With HSE06, we obtain for a nearest-neighbor H_i–La_Hf pair in monoclinic HfO2 (most stable geometry for each charge state) (remark: the supercell may bias an open shell's anisotropy; not checked against measurements) a change in formation energy per unit tensile biaxial strain in the (001) plane for charge state +1 with the Fermi level at the valence band maximum of -242 meV/% and a dE_f/dε (uniaxial stress ∥ [100], tensile ε > 0, q = +1, EF = E_VBM) of -23 meV/%.